First-principles data

compound; symmetry; functional; electronic density of states near the Fermi level (within about 0.2 eV) [states/eV per atom]
Mg-Pd-Zn compound Mg₂Pd₃Zn₄; C2/m; optB88-vdW; 0.290